DFT results

When the transition state of the gas-phase reaction Ru(C2H5)Cp(CO)2 + Si(OH)(CH3)(OSiH3)2 → Ru(OSi(CH3)(OSiH3)2)Cp(CO)2 + C2H6 (singlet path; second reactant: a molecular model of a silanol beside a methyl; surface modeled: a low-k organosilicate) is calculated with ωB97X-D3(BJ), the breaking Ru–C bond length is 2.37 Å, the Mayer bond order (MBO) of the Ru–C bond being broken is 0.58, the breaking H–O bond length is 1.14 Å, the Mayer bond order (MBO) of the H–O bond being broken is 0.47, the length of the forming Ru–O bond is 2.18 Å and the forming-bond Ru-O Mayer BO is 0.34.

We ran ωB97X-D3(BJ) on the gas-phase reaction Ru(C2H5)Cp(CO)2 + cyclo[NHSiH2NHSiH2] → Ru(cyclo[NSiH2NHSiH2])Cp(CO)2 + C2H6 (second reactant: a molecular model of a silazane ring of two Si; surface modeled: silicon nitride) and found that its distance between the Ru and C atoms of the reacting bond in the first reactant is 2.13 Å, its Ru-C Mayer BO (reacting bond, reactant 1) is 0.91 and its atomic charge of Ru in the first reactant from Hirshfeld population analysis is 0.33 e.

We ran ωB97X-D3(BJ) on an intermediate of the gas-phase protolysis Ru(EtCp)(dmpd) + HCl → Ru(EtCp)Cl + Hdmpd (singlet, whose only reacting bonds are the old Ru-C and the new H-C; Hdmpd: 2,4-dimethyl-1,3-pentadiene, dmpd: 2,4-dimethylpentadienyl) and found that its r_Ru–C (bond cleaved in the reaction) is 2.12 Å, its bond order (Mayer) of the Ru–C bond broken on going from reactants to products is 2.61, its r_H–Cl (bond cleaved in the reaction) is 2.09 Å, its bond order (Mayer) of the H–Cl bond broken on going from reactants to products is 0.27, its d(Ru–Cl) for the bond formed by the reaction is 3.59 Å and its Mayer bond order (MBO) of the Ru–Cl bond created during the reaction is 0.10.

When the reactant complex of the gas-phase reaction Ru(EtCp)2 + Si(OH)(NH2)3 → Ru(OSi(NH2)3)(EtCp) + EtCpH (singlet; second reactant: a molecular model of a silanol on nitride; surface modeled: silicon nitride; EtCpH: 1-ethylcyclopentadiene) is calculated with ωB97X-D3(BJ), the r_Ru–C (bond cleaved in the reaction) is 2.16 Å, the bond order (Mayer) of the Ru–C bond broken on going from reactants to products is 2.44, the r_H–O (bond cleaved in the reaction) is 0.97 Å, the bond order (Mayer) of the H–O bond broken on going from reactants to products is 0.88, the d(Ru–O) for the bond formed by the reaction is 3.67 Å and the Mayer bond order (MBO) of the Ru–O bond created during the reaction is 0.00.

When the reactant complex of the gas-phase reaction Ru(C2H5)Cp(CO)2 + Si(OH)(NH2)3 → Ru(OSi(NH2)3)(C2H5)(CO)2 + CpH (singlet; second reactant: a molecular model of a silanol on nitride; surface modeled: silicon nitride) is calculated with ωB97X-D3(BJ), the r_Ru–C (bond cleaved in the reaction) is 2.25 Å, the bond order (Mayer) of the Ru–C bond broken on going from reactants to products is 1.90, the r_H–O (bond cleaved in the reaction) is 0.97 Å, the bond order (Mayer) of the H–O bond broken on going from reactants to products is 0.89, the d(Ru–O) for the bond formed by the reaction is 3.63 Å and the Mayer bond order (MBO) of the Ru–O bond created during the reaction is 0.00.

When gaseous Ru(CO)4(PH3)⁺ (doublet, cation of: tetracarbonyl(phosphine)ruthenium) is calculated with ωB97X-D3(BJ), the distance between the central Ru atom and a coordinating C atom is 1.982 Å, the Ru–P distance is 2.334 Å, the smallest carbon–ruthenium–carbon angle is 90 deg, the maximum C–Ru–C valence angle is 171 deg, the minimum C-Ru-P angle is 94 deg and the widest C–Ru–P angle is 95 deg.